{"formula": "WSi₂", "sg": "I4/mmm, tetragonal", "case": "0.2 at.% W-rich", "xc": "RPBE + dilute-defect thermodynamics", "remark": "the same calculation in r2SCAN missed its lab check on diffusion in compounds; a lower path may exist; may not be converged with the cell's size", "effective activation energy at 300 °C of diffusion by the Si antisite-vacancy pair, formation plus migration (in the basal plane) [eV]": 15.35, "effective activation energy at 300 °C of diffusion by the divacancy, formation plus migration (in the basal plane) [eV]": 8.18, "effective activation energy at 300 °C of diffusion by the W interstitial, formation plus migration (in the basal plane) [eV]": 8.14}